DFT results

GaBiO3 [R-3, No. 148] by HSE06+D3 -> computed E_g (direct) 4.26 eV, density 7.67 g cm⁻³
NiV3O [Cmcm, No. 63], (131) facet, spin polarization neglected by r2SCAN -> E_surf 2.09 J/m²
Be2GeSiAs4 [Pc, No. 7] by r²SCAN+rVV10 -> E_hull (compound itself excluded from the hull) 6 meV per atom
CdLi2SiTe4 [C2/m, No. 12], (40-1) facet by r²SCAN+rVV10 (remark: perhaps lowered by a distortion) -> E_surf 0.27 J/m²
PdO2 (palladium dioxide) [Pnnm, No. 58] by r²SCAN+rVV10 -> E_form -0.51 eV/atom
NaW2O9As [P212121, No. 19] by r2SCAN -> shear modulus G 36 GPa, Young's modulus 87 GPa
MgF2 [P-3m1] by HSE06 -> computed E_g (direct) 9.43 eV, density 2.44 g cm⁻³ [observed: MgF2 (P42/mnm): band gap 12.0 eV, density 3.13 g/cm³ (given as specific gravity)]
YGe3 [Cmcm, No. 63] by r2SCAN -> volume per atom 20.7 Å³ per atom
Be6BN4 [R3m, No. 160], (0001) facet by r2SCAN (remark: may be polar) -> E_surf 1.85 J/m²
BaMg3CrO12P2 [P-3, No. 147], (0001) facet by r²SCAN+rVV10 -> depth of the valence band maximum below the vacuum level in semilocal DFT 9.26 eV, semi-local DFT electron affinity (EA) 6.34 eV
SmLa2O3I3 [Cmme, No. 67] by an optimally tuned hybrid (PBE-based) (remark: 4f levels left out) -> computed direct–fundamental bandgap difference (optimally tuned hybrid functional) 0.03 eV, tuned short-range Hartree–Fock exchange fraction 46.9 %, WF spread Ω for the orbital used to tune the hybrid 2.47 Å²
Rb16K15InO8Cl16 [Cm] by r²SCAN+rVV10 -> magnetization M 0.00 μ_B/atom
ScZrGe2 [P2/c] by r²SCAN+rVV10 -> E_form -0.91 eV/atom
Sn5Sb2Te8 [I4/mmm, No. 139] by r2SCAN -> density 6.30 g cm⁻³, E_hull (compound itself excluded from the hull) 40 meV per atom, atomisation energy per atom 2.82 eV/atom, density of states at the Fermi energy 0.21 per eV per atom
Hf2PdPtAlSb [R3m] by r2SCAN -> computed band gap E_g 0.98 eV
MgCu8Ca7N8 [I-4m2, No. 119] by r2SCAN -> magnetization M 0.00 μ_B/atom
Tm2Hf2O7 (thulium hafnate) [Ama2, No. 40] by HSE06 -> E_form -3.69 eV/atom
TiAl3 [I4/mmm] by r2SCAN -> volume per atom 15.6 Å³ per atom
Na3GaSiO5 [Pna21] by r2SCAN -> shear modulus G 33 GPa, Young's modulus 84 GPa
TaCoNi2 [Pmmn] by r2SCAN -> magnetization M 0.00 μ_B/atom
Cu2Li2SiTe3Se [Pmn21, No. 31] by HSE06 with spin-orbit coupling -> ΔE_g (smallest vertical gap minus band gap, HSE06 with SOC) 0.19 eV, decrease in the HSE06 bandgap on including SOC 0.13 eV
TaNi7P2 [I4/mmm], (001) surface, no spin by r2SCAN -> E_surf 1.64 J/m²
Bi2Ni2CoS2 [C2/m, No. 12] by r²SCAN+rVV10 -> magnetization M 0.00 μ_B/atom
TiZrScAgTe6 [P312, No. 149], (0001) facet by the study of adsorption in HSE06 (starting from r²SCAN's structures) -> H adsorption energy (HSE06) 1.09 eV, CO adsorption energy (HSE06) -0.63 eV, atomic hydrogen adsorption energy minus CO adsorption energy with the HSE06 hybrid functional 1.72 eV